We ran PET-OMAD-S (machine-learned potential) on the neutral titanium vacancy in TiNbC2 in No. 166 (28-atom cell, from the pure elements) and found that its E_f is 7.05 eV.
When Fe2PtNi9 in No. 123 is calculated with PET-OMat-S (machine-learned potential), the bulk elastic modulus is 186 GPa.
We ran PBE0@PBE on the (110) surface of zinc-blende SiGe in F-43m (7.9 Å film, hydrogen-capped) and found that its calculated direct gap E_g,dir is 2.495 eV.
We ran r²SCAN on O substituting for C (site 2 of 6) in SiC in Pm (1 in 12) and found that its a is 5.605 Å, its cell length b is 3.142 Å, its unit-cell edge length c is 7.727 Å, its average distance from the impurity site to the 4 nearest atoms is 2.218 Å and its atomic volume change ΔΩ/Ω_0 is 4.080 %.